{"compound": "Co₂Be₂B", "space_group": "P-3m1, No. 164", "method": "PBEsol", "shear modulus [GPa]": 49, "Young's modulus [GPa]": 135}
{"compound": "RhH₃", "space_group": "P-3m1, No. 164", "method": "r2SCAN+rVV10", "density [g/cm³]": 6.33, "cohesive energy [eV/atom]": 3.12, "states at Fermi level [per eV per atom]": 0.163}
{"compound": "(001) KInSb₄ surface", "space_group": "Pnma, No. 62", "method": "r2SCAN", "remark": "may be polar", "surface energy [J/m²]": 0.41}
{"compound": "Hf2ON2", "space_group": "P1", "method": "r2SCAN", "formation energy [eV per atom]": -2.47}
{"compound": "MnRh₂O₄", "space_group": "P2/m, No. 10", "method": "r2SCAN+U", "magnetic moment [μB per atom]": 0.00}
{"compound": "HgInAlSe₄", "space_group": "I-4, No. 82", "method": "perturbation theory (r2SCAN)", "electronic permittivity, as AMSET was given it": 7.0}
{"compound": "CuGa3As2Te2", "space_group": "P-4m2", "method": "strained cells' stresses (r2SCAN+rVV10)", "longitudinal modulus, as AMSET was given it [GPa]": 113}
{"compound": "Ba₂Si₃O₆(TeO₃)₂", "space_group": "P2₁3, No. 198", "method": "DD-r2SCANH with spin-orbit coupling", "excess of the least direct gap over the band gap by DD-r2SCANH [eV]": 0.00}